Task: estimate the HISS result for silver in an interstitial position (Ag(i)) in baddeleyite-type hafnium oxide (N↑ − N↓ equivalent to 1 μB at q = 0 and 0 μB at q = -1) (remark: one charge is never the lowest (negative U)).
Answer: mass-weighted structural difference ΔQ = (Σ mi ΔR_i²)^½ between charge states 0 and -1 6.06 amu^½ Å and maximum displacement of any atom between the q = 0 and q = -1 geometries 0.65 Å

Q: What does DFT-HSE06 give for N on O's site in wurtzite ZnO (P63mc) (net spin 1 μB at charge 0 and 0 μB at charge -1) (remark: this level is far from its measurements)?
A: The mass-weighted structural difference ΔQ = (Σ mi ΔR_i²)^½ between charge states 0 and -1 is 2.41 amu^½ Å and the maximum displacement of any atom between the q = 0 and q = -1 geometries is 0.13 Å.

Task: estimate the HISS result for a palladium dopant on an aluminum site (PdAl) in α-alumina (No. 167) (N↑ − N↓ equivalent to 2 μB at q = -1 and 1 μB at q = -2).
Answer: mass-weighted structural difference ΔQ = (Σ mi ΔR_i²)^½ between charge states -1 and -2 2.77 amu^½ Å and maximum displacement of any atom between the q = -1 and q = -2 geometries 0.22 Å

Task: estimate the DFT-r2SCAN result for a gallium vacancy (VGa) in gallium nitride (total magnetic moment 0 μB for q = +1 and 1 μB for q = 0, metastable configuration at q = 0) (remark: the spin is unsure; may be a broken-symmetry spin state).
Answer: mass-weighted structural difference ΔQ = (Σ mi ΔR_i²)^½ between charge states +1 and 0 1.46 amu^½ Å and maximum displacement of any atom between the q = +1 and q = 0 geometries 0.15 Å